First-principles data

| crystal | space group | case | method | enthalpy of formation [eV/atom] | expt. |
|---|---|---|---|---|---|
| orthorhombic Hf₃N₅Ti | Cmcm, #63 | - | r2SCAN meta-GGA | -1.8 | - |
| NaY2RuO6 | P21/c | - | r2SCAN meta-GGA | -2.7 | - |
| ZnGa2HfS6 | P-1 | - | r2SCAN+rVV10 | -1.1 | - |
| IrSiO4 | P21 | - | r2SCAN meta-GGA | -1.9 | - |
| monoclinic CdO₅Zn₄ | P2₁, #4 | - | r2SCAN meta-GGA | -1.5 | - |
| monoclinic Ir₂PdS₄ | P2₁/c, #14 | - | r2SCAN+rVV10 | -0.5 | - |
| W3RhP2 | P21/m | - | r2SCAN+rVV10 | -0.2 | - |
| orthorhombic FeMoO₄ | Pnc2, #30 | - | r2SCAN+U | -1.8 | FeMoO4 (phase not stated): formation enthalpy -257.1 kcal/mol |
| ScTa3N6 | P21/c | - | r2SCAN meta-GGA | -1.3 | - |
| TaV3Ru4 | Im-3m | - | r2SCAN meta-GGA | -0.3 | - |
| Li2B3ON3 | Pm | - | r2SCAN meta-GGA | -1.5 | - |
| orthorhombic NaNbO₆Rh₂ | P2₁2₁2₁, #19 | - | r2SCAN meta-GGA | -1.8 | - |
| cubic H₇SrTa₂ | Fd3̄m, #227 | - | r2SCAN meta-GGA | -0.3 | - |
| tetragonal Ga₂Mn₂Sc | I4/mmm, #139 | - | r2SCAN meta-GGA | -0.4 | - |
| trigonal In₂N₃Sc | P3̄m1, #164 | - | r2SCAN meta-GGA | -0.7 | - |
| cubic Co₆PdPt | Fm3̄m, #225 | - | r2SCAN meta-GGA | 0.0 | - |
| triclinic Ga₃O₄ | P1̄, #2 | - | r2SCAN meta-GGA | -1.9 | - |
| ζ-Fe2N-type CW₂ | - | - | r2SCAN meta-GGA | 0.0 | CW2 (hexagonal): formation enthalpy -26.4 kJ/mol (298 K) |
| trigonal AuF₃Sn | P3, #143 | - | r2SCAN+rVV10 | -2.0 | - |
| triclinic IrMo₃Te₅ | P1̄, #2 | - | r2SCAN+rVV10 | -0.3 | - |
| CsAl(PO4)F | P3 | - | HSEsol | -2.9 | - |
| LaFe4Si2 | R-3m | - | r2SCAN meta-GGA | -0.4 | - |
| CsCl-type FeV | - | - | r2SCAN meta-GGA | -0.1 | - |
| orthorhombic AsMg₆ | Cmcm, #63 | - | r2SCAN meta-GGA | -0.2 | - |
| Hf3WN6 | Cmc21 | no spin | r2SCAN meta-GGA | -1.4 | - |
| orthorhombic Bi₂O₇Ru | Ima2, #46 | - | r2SCAN+rVV10 | -0.9 | - |
| cubic GePd₇ | Fm3̄m, #225 | - | r2SCAN meta-GGA | -0.2 | - |
| LiFe(O2)2 | P42/n | - | HSE06 hybrid DFT | -0.8 | - |
| monoclinic Cu₃HfO₅ | C2/m, #12 | - | r2SCAN meta-GGA | -1.6 | - |
| tetragonal Ba₄FMn₂O₁₁SbTa | I4mm, #107 | - | r2SCAN meta-GGA | -2.8 | - |
| Fe2As | Pmmn | - | r2SCAN+rVV10 | -0.1 | - |
| rhombohedral Pt₃Se₂ | R32, #155 | - | r2SCAN+rVV10 | -0.1 | - |